First-principles data

When gaseous AlBr3(CO) (name: tribromo(carbonyl)aluminium) is calculated with binary-encounter-Bethe (BEB) theory on Hartree-Fock orbitals with an ωB97M-V threshold (remark: not checked against measurements), the total electron-impact ionization cross section Q_ion(100 eV) is 15.4 Å², the total electron-impact ionization cross section Q_ion(200 eV) is 11.8 Å², the total electron-impact ionization cross section Q_ion(500 eV) is 6.70 Å² and the total electron-impact ionization cross section Q_ion(1000 eV) is 4.01 Å².
We ran transition-state theory on optB88-vdW//r2SCAN+rVV10 on the reaction C2H3O2* + H2 → AcOH + H* at a full inhibitor layer of acetic acid (bound by AcOH + OH* → C2H3O2* + H2O; 3.9 per nm²) on OH-terminated amorphous Ta2O5 (4.7 OH nm⁻²) (1.27 nm² cell, gas at 10 Pa) (remark: r2SCAN+rVV10 missed its lab check on layers' densities and losses; one patch of a glass that a learned potential made; the loss may only thin the layer; the reference surface relaxed to a lower form; the slab has a lower form) and found that its log10 of the site-normalized net reaction rate in s⁻¹ at 150 °C, with competing channels neglected is -17.2, its log10 of the site-normalized net reaction rate in s⁻¹ at 250 °C, with competing channels neglected is -12.6, its log10 of the site-normalized net reaction rate in s⁻¹ at 350 °C, with competing channels neglected is -9.4 and its log10 of the site-normalized net reaction rate in s⁻¹ at 450 °C, with competing channels neglected is -7.2.